Calculated properties

crystal & symmetry & system & method & remark & net p spin on the atom (in its PAW sphere) [electrons] \\
\hline
monoclinic HfO2 & - & La-on-Hf substitution, charge 0, spin 1/2, about C1 symmetry, nucleus: O with 1 O at 2.10 Å and 4 Hf at 2.19 to 2.46 Å, 2.1 Å from the atom with the most spin & HSE06 & - & 0.387 \\
alpha-quartz O2Si & P3221, No. 154 & interstitial Na, charge 0, spin 1/2, about C1 symmetry, nucleus: O with 2 Si at 1.60 to 1.61 Å, 3.73 Å from the atom with the most spin & HSE06 & this charge is never the stable one & 0.004 \\
alpha-Al2O3 & R-3c, No. 167 & Fe-on-Al substitution, charge 0, spin 5/2, about C3 symmetry, nucleus: O with 3 Al at 1.85 to 1.97 Å and 1 Fe at 2.07 Å, 2.07 Å from the atom with the most spin, mean of 3 alike & HSE06 & - & 0.072 \\
GaInO4Zn & P2/m, No. 10 & Cr-on-Ga substitution, Ga and Zn ordered in rows, charge 0, spin 3/2, about Cs symmetry, nucleus: O with 1 Cr at 1.90 Å, 2 Zn at 1.98 Å and 1 Ga at 2.14 Å, 1.9 Å from the atom with the most spin & HSE06 & - & -0.001 \\
ordered Hf0.5Zr0.5O2 & Pc, No. 7 & Fe-on-Hf substitution, polar orthorhombic phase, Hf and Zr in alternate (001) planes, charge -1, spin 5/2, about C1 symmetry, nucleus: O with 1 Hf at 2.02 Å, 1 Fe at 2.07 Å and 1 Zr at 2.12 Å, 2.07 Å from the atom with the most spin & HSE06 & - & 0.081 \\
w-AlN & - & H-vacancy pair (H_i–Va_Al), charge +1, spin 3/2, about Cs symmetry, nucleus: N with 4 Al at 1.89 Å, 2.88 Å from the atom with the most spin, mean of 2 alike & HSE06 & a state with opposed spins is lower; the ground state is unsure & 0.033 \\
β-N4Si3 & - & vacant N site, charge -2, spin 1/2, on the N site with 3 Si at a mean 1.74 Å, about Cs symmetry, nucleus: N with 3 Si at 1.71 to 1.82 Å, 3.79 Å from the atom with the most spin, mean of 2 alike & HSE06 & - & 0.019 \\
zincite (OZn) & - & N-N pair (N_O–N_O), charge -1, spin 1/2, about Cs symmetry, nucleus: O with 4 Zn at 1.96 to 2.02 Å, 3.22 Å from the atom with the most spin, mean of 2 alike & HSE06 & - & 0.015 \\